At the hybrid DFT (HSE06) level, a neutral N interstitial in Sc8SnSb5 (space group I-4) (28-atom cell, from the pure elements) (remark: doubtful: it includes the strain energy of another functional's geometry) shows a formation energy E_f of -0.6 eV.